DFT results

compound & system & functional & remark & result \\
\hline
amorphous InGaZnO_x (In/Ga/Zn molar ratio 1/3/6) & O atom (neighbours Zn at 1.88 Å (which has 4 O), Zn at 1.94 Å (3 O), In at 2.11 Å (5 O), Zn at 2.41 Å (5 O); 3.21 Å from the defect) at an O vacancy (charge 0; the missing O was bonded to 1 Ga and 3 Zn; nearest metals Zn at 1.5 Å, Zn at 1.6 Å, Zn at 1.9 Å, Ga at 2.6 Å and Zn at 3.1 Å) & HSE06 on r2SCAN geometries & such values missed their lab check; a learned potential made the glass; includes a lasting rearrangement of the glass & ¹⁷O quadrupolar coupling constant C_Q 4.37 MHz; asymmetry parameter η of the electric field gradient tensor 0.51 \\
an interstitial O2 molecule in amorphous In-Ga-Zn oxide (In:Ga:Zn = 1:1:4) & at a site beside a void where it rests at charge 0 as a triplet O2 molecule, with O bonded to Zn at 2.41 Å, and O bonded to Zn at 2.22 Å, Fermi level at the conduction band minimum, against O2 gas & HSE06 (relaxed in HSE06) & a learned potential made the glass; not checked against measurements, and a related check on crystals missed; without dispersion; one site in one model & defect formation energy, q = 0 0.74 eV; defect formation energy, q = -1 -0.17 eV; defect formation energy, q = -2 -0.14 eV \\